As6Pa2Rb3U (space group C2/m, no. 12) by r²SCAN+rVV10 => site moments (Pa) -0.09 μB, site moments (U) 1.57 μB
C15H16O4S (space group P-1, no. 2) by r²SCAN+rVV10 => bulk modulus 12 GPa
Y4ZnS2 (space group Cmcm) by DFT (r2SCAN) => colour CIELAB (L*) 70, colour CIELAB (a*) 0.00, colour CIELAB (b*) 2, colour CIELAB (C*) 2
KSc3Cr2O8(OH)6 (space group R-3m) by r²SCAN shifted to the HSE06 gap => refractive index at long wavelengths 1.89, electronic permittivity 3.56, refractive index at 589 nm 1.95, birefringence at long wavelengths 0.041, birefringence at 589 nm 0.045, Abbe number 20